Computed values

| crystal | space group | system | theory | remark | E<sub>surf</sub> [J/m2] |
|---|---|---|---|---|---|
| Bi<sub>3</sub>LiSi<sub>2</sub>O<sub>9</sub> | P2<sub>1</sub>/c, No. 14 | (021) face | r2SCAN | may be polar | 0.56 |
| IrYGe | Pnma, No. 62 | (101) face | r2SCAN+rVV10 | - | 1.50 |
| NaBC<sub>4</sub>N<sub>4</sub> (sodium tetracyanoborate) | Fd-3m, No. 227 | (110) face | r2SCAN | - | 0.19 |
| Li5InSn | R3m | (11-20) surface | r2SCAN | - | 0.65 |
| Nd<sub>3</sub>B<sub>2</sub>N<sub>4</sub> | Immm, No. 71 | (110) face | r2SCAN | - | 1.21 |
| Nb<sub>2</sub>Ta<sub>2</sub>SrO<sub>6</sub> | P4/mmm, No. 123 | (001) face | r2SCAN | - | 1.27 |
| Hf<sub>2</sub>YB<sub>6</sub> | P6/mmm, No. 191 | (30-32) face | r2SCAN | - | 2.86 |
| Pb5Bi3 | I4/mcm | (114) surface | r2SCAN+rVV10 | perhaps lowered by a distortion | 0.49 |
| ScZr2N3 | Immm | (010) surface | PBEsol | - | 1.61 |
| GaCdSbS | Pmn2<sub>1</sub>, No. 31 | (010) face | r2SCAN+rVV10 | - | 0.49 |
| C<sub>6</sub>H<sub>5</sub>N<sub>3</sub> | P2<sub>1</sub>/m, No. 11 | (102) face | r2SCAN | - | 0.04 |
| AlAg<sub>6</sub>Li<sub>2</sub> | P4<sub>2</sub>/mnm, No. 136 | (101) face | r2SCAN | - | 0.98 |
| merwinite (tricalcium magnesium disilicate) | - | (100) face | r2SCAN | - | 1.16 |
| Ga<sub>3</sub>Zr | I4/mmm, No. 139 | (213) face | r2SCAN | - | 1.40 |
| C<sub>5</sub>H<sub>7</sub>ON<sub>3</sub>S·3H<sub>2</sub>O | P-1, No. 2 | (100) face | r2SCAN+rVV10 | - | 0.19 |
| In<sub>32</sub>CuAs<sub>7</sub>P<sub>24</sub> | Cmm2, No. 35 | (100) face | r2SCAN+rVV10 | - | 0.79 |
| ScTe<sub>5</sub> | Cmcm, No. 63 | (010) face | r2SCAN+rVV10 | - | 0.14 |
| CoTaTe3 | P21/m | (100) surface | r2SCAN+rVV10 | - | 0.18 |
| WAl<sub>6</sub>Lu<sub>17</sub>O<sub>36</sub> | P1, No. 1 | (01-1) face | r2SCAN | may be polar | 1.64 |
| Cu<sub>9</sub>CaSi<sub>2</sub> | I4<sub>1</sub>/amd, No. 141 | (312) face | r2SCAN | - | 1.48 |
| CaGdAl4 | F-43m | (100) surface | r2SCAN | - | 1.21 |
| CoNbSi | Pnma, No. 62 | (012) face, NSP calculation | r2SCAN | - | 2.92 |
| In<sub>3</sub>CuBi<sub>12</sub>O<sub>28</sub> | C2, No. 5 | (20-1) face | r2SCAN | may be polar | 0.63 |
| Ti<sub>3</sub>Zr<sub>12</sub>Pb<sub>16</sub>AgO<sub>48</sub> | P1, No. 1 | (1-10) face | r2SCAN | - | 0.98 |